DFT results

B2CrO4 [P21/c] | r2SCAN+U | magnetic moment per atom 0.00 Bohr magnetons per atom
AlBeNiSc [F-43m] | DFT (PBE) | magnetic moment per atom 0.00 Bohr magnetons per atom
Au8Pt9Sr2 [R-3m] | r2SCAN meta-GGA | magnetic moment per atom 0.00 Bohr magnetons per atom
Ir2PdB3 [P63/mmc] | r2SCAN meta-GGA | magnetic moment per atom 0.00 Bohr magnetons per atom
O2Se4SnZr2 [R-3m] | r2SCAN+rVV10 | magnetic moment per atom 0.00 Bohr magnetons per atom
parkerite-type Bi2Rh3Se2 | r2SCAN meta-GGA | magnetic moment per atom 0.00 Bohr magnetons per atom
PtRh2O5 [C2/c] | r2SCAN meta-GGA | magnetic moment per atom 0.00 Bohr magnetons per atom
KH3PO4F [P63] | r2SCAN+rVV10 | magnetic moment per atom 0.00 Bohr magnetons per atom